Calculated properties

- InGaZnO₄ with an amorphous structure, H atom (neighbours In at 1.80 Å (which has 5 O), In at 2.25 Å (5 O), In at 2.35 Å (5 O); nearest O at 2.28 and 2.45 Å) at an O vacancy holding one H (charge -1; as H on metal; the missing O was bonded to 3 In and 1 Ga; nearest metals Ga at 1.5 Å, Zn at 1.9 Å, Ga at 2.2 Å, Zn at 3.2 Å and Ga at 3.3 Å): HSE06 on r2SCAN geometries (remark: such values missed their lab check, which had only other elements; a learned potential made the glass; metals trap two of the electrons, and in HSE06 such forms are almost never as stable as charge +1) C_Q(²H) 0.042 MHz, electric-field-gradient (EFG) asymmetry η 0.14